{"formula": "a-HfO2 with an OH site density of 6.7 sites/nm²", "case": "(cyclopentadienyl)tris(dimethylamido)hafnium adsorbed on a full inhibitor layer of ethanethiol (bound by EtSH + OH* → C2H5S* + H2O; 3.3 per nm²), less one molecule per cell,, 1.19 nm² surface unit cell", "xc": "rev-vdW-DF2//r2SCAN+rVV10", "remark": "not checked against measurements; one patch of a glass that a learned potential made", "molecular adsorption energy (negative if bound) [eV]": -1.08}
{"formula": "a-TiO2 with an OH site density of 4.1 sites/nm²", "case": "tetrakis(dimethylamido)titanium adsorbed on a full inhibitor layer of (dimethylamino)trimethylsilane (bound by SiMe3(NMe2) + H* → SiC3H9* + C2H7N; 3.4 per nm²), less one molecule per cell,, 1.46 nm² surface unit cell", "xc": "optB88-vdW//r2SCAN+rVV10", "remark": "not checked against measurements; one patch of a glass that a learned potential made", "molecular adsorption energy (negative if bound) [eV]": -1.08}
{"formula": "amorphous Al2O3 with 7.2 OH per nm²", "case": "MoCl5 adsorbed on a full inhibitor layer of ethanethiol (bound by EtSH + OH* → C2H5S* + H2O; 4.5 per nm²), 1.11 nm² cell", "xc": "rev-vdW-DF2//r2SCAN+rVV10", "remark": "not checked against measurements; one patch of a glass that a learned potential made; the slab has a lower form", "molecular adsorption energy (negative if bound) [eV]": -1.04}
{"formula": "AlN(0001), with NH2 on three in four of the top Al atoms and NH3 on the rest", "case": "Mo(CO)6 adsorbed, 1.00 nm² cell", "xc": "r2SCAN+rVV10", "remark": "not checked against measurements; the polar slab has an unscreened field", "molecular adsorption energy (negative if bound) [eV]": -0.46}
{"formula": "bare Ru(0001)", "case": "tetrakis(ethylmethylamido)hafnium adsorbed on a full inhibitor layer of acetylacetone (enol) (bound by Hacac → C5H7O2* + ½ H2; 2.5 per nm²), less one molecule per cell,, 1.57 nm² cell", "xc": "optB88-vdW//r2SCAN+rVV10", "remark": "not checked against measurements", "molecular adsorption energy (negative if bound) [eV]": -1.46}
{"formula": "amorphous MoO3 with 4.1 OH per nm² (a model of molybdenum's native oxide)", "case": "MoO2Cl2 adsorbed on a full inhibitor layer of butanethiol (bound by BuSH + OH* → C4H9S* + H2O; 4.1 per nm²), 1.46 nm² cell", "xc": "optB88-vdW//r2SCAN+rVV10", "remark": "not checked against measurements; one patch of a glass that a learned potential made", "molecular adsorption energy (negative if bound) [eV]": -0.77}
{"formula": "a-SiO2 with an OH site density of 4.1 sites/nm²", "case": "bis(ethylcyclopentadienyl)ruthenium adsorbed on a full inhibitor layer of acetic acid (bound by AcOH + OH* → C2H3O2* + H2O; 3.4 per nm²), less one molecule per cell,, 1.45 nm² surface unit cell", "xc": "rev-vdW-DF2//r2SCAN+rVV10", "remark": "not checked against measurements; one patch of a glass that a learned potential made; the slab has a lower form", "molecular adsorption energy (negative if bound) [eV]": -0.69}
{"formula": "Si(100)-(2×1) with two H per dimer, one on each dimer atom", "case": "PCl3 adsorbed, 1.18 nm² surface unit cell", "xc": "ωB97M-V//r2SCAN+rVV10", "remark": "not checked against measurements", "molecular adsorption energy (negative if bound) [eV]": -0.39}
{"formula": "hydroxylated monoclinic ZrO2 (-111) surface with a bridging OH density of 4.5 nm⁻²", "case": "acetylacetone (enol) adsorbed, 1.33 nm² surface unit cell", "xc": "ωB97M-V//r2SCAN+rVV10", "remark": "not checked against measurements", "molecular adsorption energy (negative if bound) [eV]": -1.34}
{"formula": "bare W(110)", "case": "ZrCl4 adsorbed on a full inhibitor layer of aniline (bound by aniline → C6H6N* + ½ H2; 2.0 per nm²), less one molecule per cell,, 1.48 nm² cell", "xc": "optB88-vdW//r2SCAN+rVV10", "remark": "not checked against measurements", "molecular adsorption energy (negative if bound) [eV]": -3.45}
{"formula": "clean TiN (100) facet", "case": "hexanethiol adsorbed, 1.16 nm² surface unit cell", "xc": "r2SCAN+rVV10", "remark": "not checked against measurements; crowded by its periodic images", "molecular adsorption energy (negative if bound) [eV]": -1.31}
{"formula": "a-WO3 with 4.1 OH/nm² (W native oxide model)", "case": "MoCl5 adsorbed on a full inhibitor layer of butanethiol (bound by BuSH + OH* → C4H9S* + H2O; 4.1 per nm²), less one molecule per cell,, 1.46 nm² surface unit cell", "xc": "HSE06-D3(BJ)//r2SCAN+rVV10", "remark": "not checked against measurements; includes a rearrangement of the surface; one patch of a glass that a learned potential made", "molecular adsorption energy (negative if bound) [eV]": -1.53}
{"formula": "amorphous Si3N4 with 4.3×10¹⁴ cm⁻² NH2 and 4.3×10¹⁴ cm⁻² NH", "case": "HfI4 adsorbed on a full inhibitor layer of acetylacetone (enol) (bound by Hacac + NH2* → C5H7O2* + NH3; 3.4 per nm²), less one molecule per cell,, 1.16 nm² surface unit cell", "xc": "ωB97M-V//r2SCAN+rVV10", "remark": "not checked against measurements; one patch of a glass that a learned potential made; the slab has a lower form", "molecular adsorption energy (negative if bound) [eV]": -1.74}
{"formula": "bare NiAl(110)", "case": "bis(cyclopentadienyl)ruthenium adsorbed, 0.92 nm² cell", "xc": "optB88-vdW//r2SCAN+rVV10", "remark": "not checked against measurements", "molecular adsorption energy (negative if bound) [eV]": -0.72}
{"formula": "CoSi2(111) (bare, Si-Co-Si termination)", "case": "MoO2Cl2 adsorbed, 1.10 nm² surface unit cell", "xc": "rev-vdW-DF2//r2SCAN+rVV10", "remark": "not checked against measurements; the adsorbed molecule has a nearly broken bond", "molecular adsorption energy (negative if bound) [eV]": -2.77}
{"formula": "clean Mo(110)", "case": "MoCl5 adsorbed on a full inhibitor layer of CF3COOH (bound by CF3COOH → C2OF3* + O* + ½ H2; 3.9 per nm²), less one molecule per cell,, 1.54 nm² surface unit cell", "xc": "rev-vdW-DF2//r2SCAN+rVV10", "remark": "not checked against measurements; the inhibitors move aside, over an unknown barrier", "molecular adsorption energy (negative if bound) [eV]": -1.78}
{"formula": "clean Cu(111)", "case": "pentakis(dimethylamido)tantalum adsorbed on a full inhibitor layer of acetic acid (bound by AcOH → C2H3O2* + ½ H2; 6.7 per nm²), less one molecule per cell,, 1.48 nm² surface unit cell", "xc": "rev-vdW-DF2//r2SCAN+rVV10", "remark": "not checked against measurements", "molecular adsorption energy (negative if bound) [eV]": -0.65}
{"formula": "Ge(100)-p(2×2) (bare surface, buckled dimers)", "case": "GeH4 adsorbed, 1.28 nm² surface unit cell", "xc": "r2SCAN+rVV10", "molecular adsorption energy (negative if bound) [eV]": -0.40}
{"formula": "a-Ta2O5 with an OH site density of 4.7 sites/nm²", "case": "(2,4-dimethylpentadienyl)(ethylcyclopentadienyl)ruthenium adsorbed, 1.27 nm² surface unit cell", "xc": "rev-vdW-DF2//r2SCAN+rVV10", "remark": "not checked against measurements; one patch of a glass that a learned potential made; the slab has a lower form", "molecular adsorption energy (negative if bound) [eV]": -1.22}